amorphous indium-gallium oxide (1:2 In:Ga), O atom (bonded to 2 In and 2 Ga; 2.75 Å from the defect) at interstitial H (charge -1; as H on metal; nearest metals Ga at 1.5 Å, Ga at 2.2 Å, Ga at 2.8 Å, Ga at 3.1 Å and Ga at 3.7 Å) | r²SCAN (remark: not checked against measurements; a learned potential made the glass; usually not the lowest form at this charge; includes a lasting rearrangement of the glass; without the cell's charged background, about 0.2 eV higher per unit of positive charge; with the core hole its sign may differ) | initial-state oxygen 1s core-electron binding energy minus its mean value in the film without defects -0.63 eV | ΔEB(O 1s, initial state) with respect to the same site in the defect-free cell -0.23 eV
(2×2)-O/Ru(0001) (0.25 ML, hcp hollow), Ru atom (bonded to 7 C, and to 3 Ru of the surface) of intact adsorbed tricarbonyl(2,3-dimethylbutadiene)ruthenium, areal coverage of 0.99 per square nanometer | r²SCAN+rVV10 (remark: at best metastable, as a reacted form is lower) | Ru-C bond length (min) 1.95 angstrom | d_max(Ru–C) 2.22 angstrom | shortest bond length Ru-Ru (to the surface) 2.72 Å | longest bond length Ru-Ru (to the surface) 2.74 Å | vertical offset Δz from the highest non-H atom of the pre-adsorption surface 1.3 angstrom
amorphous form of InGaZnO₄, O atom (bonded to 2 In and 2 Ga; 2.94 Å from the defect) at an O vacancy holding two H (charge 0; as two H on metals; the missing O was bonded to 3 In and 1 Zn; nearest metals In at 2.1 Å, In at 2.3 Å, Zn at 2.3 Å, In at 2.4 Å and Zn at 2.9 Å) | r²SCAN (remark: such values missed their lab check; a learned potential made the glass; includes a lasting rearrangement of the glass) | C_Q(¹⁷O) 2.04 MHz | EFG asymmetry parameter η 0.62
free pair of neutral oxygen and lanthanum atoms, lowest-lying state found, central collision (b = 0), energy in the centre-of-mass frame | scalar-relativistic MP2 (remark: not checked against measurements) | apsis of the collision at 1 eV 1.344 angstrom | apsis of the collision at 3 eV 1.313 angstrom | apsis of the collision at 10 eV 1.232 angstrom | apsis of the collision at 30 eV 1.102 angstrom | apsis of the collision at 100 eV 0.911 angstrom | apsis of the collision at 300 eV 0.701 angstrom
the reaction SiH4* → SiH3* + H* on Si-terminated tetragonal MoSi2(112) precovered with 12.1 O per nm², 1.24 nm² cell | optB88-vdW//rev-vdW-DF2 (remark: the same calculation in rev-vdW-DF2 missed its lab check on clean surfaces' barriers; the surface itself rearranges; the layer has a lower arrangement that the search missed; the barrier may be too high, as the path starts above the reactants' lowest state; the layer rearranges into a higher form than its reference, and a lower one may exist; may include a further rebuilding of the surface) | intrinsic activation energy of the surface step, from the adsorbed reactant 1.52 eV | reverse barrier height, Eb,rev, from products at infinite separation on the surface 1.28 eV
O vacancy whose neighbors include 2 N in place of 2 O, near the interface of a-Al₂O₃ on a-InGaZnO₄, 1.2 Å deep in a-Al₂O₃, measured from interface 1 | r²SCAN (remark: one site in one model; a metastable level in HSE06; the glass itself may hold the carrier; includes a wider rearrangement of the stack; the same calculation in HSE06 missed its lab check) | E(+1/0) − EV, with EV of amorphous InGaZnO₄ 0.69 eV
RhZn (space group Pm-3m) | TASK (remark: not checked against measurements) | Fermi surface area (both spin channels included) 41.7 Å⁻² | average Fermi velocity 8.37 ×10⁵ m/s | density of states at the Fermi level 0.436 states/(eV atom)
amorphous In-Ga-Zn oxide (In:Ga:Zn = 2:1:1), In atom (bonded to 6 O at 2.09 to 2.61 Å), defect-free, quenched sample 2 | r²SCAN (remark: such values missed their lab check, which had only other elements; a learned potential made the glass) | QCC C_Q for In-115 157 MHz | EFG asymmetry parameter η 0.25
gaseous BCl2(NSi2H6), name: dichloro(disilylamino)borane | ωB97M-V//ωB97X-D3(BJ) (remark: not checked against measurements) | AIE 9.74 eV
Si–O bond cleavage in the low-k organosilicate cluster model Si(CH₃)(OH)₂–OSiH₃ by F⁻ with NH₄⁺ in aqueous solution, microsolvated by 3 additional H2O, c(preassociated etchant) = 1 mol/L, associative path | LC-ωPBE-D3(BJ)/SMD//B3LYP-D4 (remark: this method missed its lab check; the change with temperature is unreliable) | per-bond log10 TST rate (rate in s⁻¹) for 1 M preassociated etchant at T = 80 °C 0.6
the reaction 10/3 RhAl(s) + [RhCl(CO)2]2(g) → 4/3 Al2O3(s) + 2/3 AlCl3(s) + 16/3 Rh(s) + 4 C(s) | r²SCAN+rVV10//rev-vdW-DF2 (remark: this method missed its lab check, putting depositions too far uphill) | reaction energy (electronic) -12.00 eV | Gibbs reaction energy at 200 °C, all gases at 1 bar each -10.03 eV | Gibbs reaction energy at 300 °C, all gases at 1 bar each -9.63 eV | Gibbs reaction energy at 400 °C, all gases at 1 bar each -9.24 eV
bcc W(110) / 7 atomic planes of N-terminated rock-salt TiN(111) / bcc Mo(110) junction, bottom-to-top order, commensurate at 10:9:10 surface unit cells, ≤1.1% strain, close-packed directions aligned | r²SCAN (remark: this method missed its lab check; an idealized interface) | work of adhesion per unit area between the lower tungsten crystal and TiN 4.52 J/m² | work of adhesion Wad of the interface between TiN and the top Mo layer 4.59 J/m²
the gas-phase dissociative ionization e⁻ + IrO2H2 → IrO2H + H⁺ + 2 e⁻ | ωB97M-V//ωB97X-D3(BJ) (remark: not checked against measurements) | thermodynamic threshold energy at 0 K 15.30 eV
amorphous TiO₂ film surface with an areal OH density of 4.1/nm², reaction O-H* + HfCl4 → O-HfCl3* + HCl at a full inhibitor layer of butanethiol (bound by BuSH + OH* → C4H9S* + H2O; 2.7 per nm²), 1.46 nm² supercell | rev-vdW-DF2//r²SCAN+rVV10 (remark: not checked against measurements; one patch of a glass that a learned potential made) | reaction energy to the adsorbed products, relative to the separated reactants -0.86 eV | ΔEr for non-interacting reactants going to non-interacting products -0.38 eV
rutile SnO2 (space group P42/mnm), interstitial Au | DD-RSH-CAM (remark: a lower state may be missing; this method missed its lab check on levels) | 0–0 transition energy for hole capture starting from charge state +2 2.23 eV | Franck–Condon shift for hole capture at charge +2 1.42 eV | average phonon energy for hole capture in charge state +2 51 meV | lower limit on the Huang–Rhys factor for hole capture by a center of charge +2 27.8 | classical hole capture barrier from the configuration coordinate diagram (initial charge +2) 0.12 eV | peak photon energy emitted if hole capture by the +2 charge state is radiative 0.81 eV
baddeleyite-type hafnium(IV) oxide, molybdenum interstitial defect (Moᵢ), charge +3, spin 1/2, about C1 symmetry, nucleus: Hf with 7 O at 2.04 to 2.25 Å, 3.87 Å from the atom with the most spin | r²SCAN on HSE06 geometries (remark: hardly checked against measurements for such a metal; the isotropic part lacks core polarization) | isotropic hyperfine coupling constant of ¹⁷⁷Hf 9.28 MHz | b(¹⁷⁷Hf) in A∥ = a + 2b 0.69 MHz
pristine molybdenum (110) substrate, O atom (bonded to C, and to 2 Mo of the surface) of intact adsorbed RuCpEt(CO)2, areal coverage of 0.89 per square nanometer | r²SCAN ΔSCF on r²SCAN+rVV10 geometries (remark: not checked against measurements) | core-level O 1s binding-energy shift (relative to O bonded to C in gaseous RuCpEt(CO)2, after adding the adsorbate-free surface's work function) -2.76 eV | initial-state part of the O 1s shift (relative to O bonded to C in gaseous RuCpEt(CO)2, after adding the adsorbate-free surface's work function) 0.32 eV | final-state (screening) part of the O 1s shift (relative to O bonded to C in gaseous RuCpEt(CO)2, after adding the adsorbate-free surface's work function) -3.08 eV
Zn₅La (space group P6/mmm, #191), r2SCAN-relaxed structure | r²SCAN with spin–orbit coupling | ρ₀λ product along a (constant mean free path approximation) 19.9 ×10⁻¹⁶ Ω m² | ρ₀λ product along c (constant mean free path approximation) 14.0 ×10⁻¹⁶ Ω m² | constant-mean-free-path ρλ (harmonic mean over the three principal axes) 17.4 ×10⁻¹⁶ Ω m²
calcium and titanium co-doped AlN, hexagonal BN-like polymorph with planarity enforced, 8.33% and 8.33% of cation sites respectively, fully relaxed, single Al₄₀Ca₄Ti₄N₄₈ SQS | DFT-LDA (remark: not checked against measurements) | a lattice parameter 3.345 angstrom | c lattice parameter 4.182 angstrom
free pair of neutral chromium and zirconium atoms, lowest-lying state found, central collision (b = 0), energy in the centre-of-mass frame | scalar-relativistic ωB97M-V (remark: not checked against measurements) | apsis of the collision at 1 eV 1.701 angstrom | apsis of the collision at 3 eV 1.591 angstrom | apsis of the collision at 10 eV 1.416 angstrom | apsis of the collision at 30 eV 1.229 angstrom | apsis of the collision at 100 eV 1.002 angstrom | apsis of the collision at 300 eV 0.799 angstrom
(122) twin boundary in C54 TiSi₂, cell setting with a < b < c | r²SCAN | minimum Si-Si internuclear distance 2.31 angstrom | nearest-neighbour Si–Ti spacing (minimum) 2.45 angstrom | minimum Ti-Ti internuclear distance 2.91 angstrom
paired Mg_Al and O_N substituents at the 180° DW on (101̄0) in wz-AlN, zigzag inversion domain boundary (IDB*), charge state q = 0, defect at fractional coordinates (0.333, 0.667, 0) and (-0.333, 0.333, 0) of the non-polar parent cell, one defect per 93 Å² of wall, planar wall motion | HSE06 on r²SCAN+rVV10 geometries (remark: not checked against measurements) | maximum cumulative energy rise as the domain wall passes the defect, easier direction 3.279 eV | Ea for domain-wall motion past the defect (overall, hard direction) 3.313 eV | ΔE‡ for motion of the undefected domain wall, same area of wall 3.071 eV
CH₂OH_ad → HCHO_ad + H_ad on PtSi (011) (Si-terminated, axes b < a < c) | harmonic transition-state theory on r²SCAN+rVV10//rev-vdW-DF2 (remark: the same calculation in rev-vdW-DF2 missed its lab check on barriers) | lg(k_fwd/s⁻¹) at 200 °C 4.0 | lg(k_fwd/s⁻¹) at 300 °C 5.3 | lg(k_fwd/s⁻¹) at 400 °C 6.2 | log10(k_rev/s⁻¹) at 300 °C, per site at unit coverages -3.5
Al(110) surface carrying 8.9 adsorbed oxygen atoms per nm², with no termination before adsorption, 0.90 nm² surface cell | r²SCAN+rVV10 (remark: a rebuilt layer, which a real surface needn't reach) | average net charge from Bader analysis per added O atom coordinated by 3 Al and located over 0.6 Å lower than at least one of them -1.77 e | mean bond length d_O–Al of an added O atom bound to 3 Al with at least one of them over 0.6 Å higher than itself 1.816 angstrom
Al₃Ru₂ (space group I4/mmm, #139), 0.2 at.% Al-rich | RPBE + dilute-defect thermodynamics (remark: the same calculation in r2SCAN missed its lab check on diffusion in compounds; uses lower magnetic states in which it wasn't relaxed) | Q_eff for basal-plane diffusion via Al vacancies at 300 °C, E_f + Em 3.49 eV | Q_eff for basal-plane diffusion via Ru vacancies at 300 °C, E_f + Em 3.11 eV | effective activation energy for diffusion in the basal plane via the Al antisite-vacancy pair at 300 °C (formation + migration) 2.75 eV | effective activation energy for diffusion in the basal plane via the Ru antisite-vacancy pair at 300 °C (formation + migration) 6.68 eV | Q_eff for basal-plane diffusion via divacancies at 300 °C, E_f + Em 4.39 eV | Ea,eff(Al_i, basal, 300 °C), formation + migration 4.13 eV
gas-phase negative ion formation via e⁻ + SeOBr₂ → SeBr₂ + O⁻ | CCSD(T)//ωB97X-D3(BJ) (remark: not checked against measurements) | thermodynamic threshold energy at 0 K 2.15 eV
Al(C₂H₅)₂(ads) + TiCl₄(ads) → Al(C₂H₅)₂Cl(ads) + TiCl₃(ads) on Al-terminated γ-TiAl(110) | harmonic transition-state theory on optB88-vdW//rev-vdW-DF2 (remark: the same calculation in rev-vdW-DF2 missed its lab check on barriers; the program warned about an electronic state; a reactant or product has no intact minimum) | log10(k_rev/s⁻¹) at 300 °C, per site at unit coverages 10.3
diamond cubic elemental silicon (space group Fd3̄m, #227), nitrogen–vacancy pair (N_Si–Va_Si), in the lowest-energy configuration along its migration path | DD-r²SCAN (remark: the same calculation in r2SCAN missed its lab check) | relaxation volume ΔV_rel of the 0 charge state -32.9 Å3
Si–Ge bond cleavage in SiH(SiH₃)₂-GeH₃ (a cluster model of SiGe) by OH⁻ in aqueous solution, 3 additional explicit water molecules, 1 M etchant, associative mechanism | PBE0-D3(BJ)/SMD//B3LYP-D4 (remark: this method missed its lab check) | G_rel of the product complex (25 °C, reference: infinitely separated reactants) -32.6 kJ/mol
Ta (space group Im-3m), free-standing 1.17 nm thick (110) film, 5 atomic layers, with 6.5 Cl atoms/nm² adsorbed in an ordered layer on the top face, 300 K, current along [001] | RPBE on rescaled r²SCAN geometries (remark: not checked against measurements) | G_ball/W (ΔEF = -0.2 eV) 22.3 G₀/nm | G_ball/W (ΔEF = -0.1 eV) 21.5 G₀/nm | G_ball/W (ΔEF = +0.1 eV) 19.8 G₀/nm | G_ball/W (ΔEF = +0.2 eV) 19.1 G₀/nm
decomposition of surface-bound CH₃C to surface-bound CH₂C and hydrogen adatom on Ni(111) | optB88-vdW//rev-vdW-DF2 (remark: not checked against measurements) | reaction energy with each species adsorbed separately 0.28 eV
boron monoarsenide (BAs) (space group F4̄3m, #216), 90° Shockley partials, Burgers vector 1/6⟨112⟩, line along ⟨110⟩, glide plane (111), core structure: glide set, with the single-period reconstruction, dipole array with cores 16 Å apart | HSE06 on r²SCAN geometries (remark: the same calculation in r2SCAN missed its lab check; the cell has little or no gap, so it may not be converged) | ΔE_core per unit dislocation length, referenced to the structure most stable in r2SCAN, averaged over the As-core and B-core dislocations 0.079 eV/Å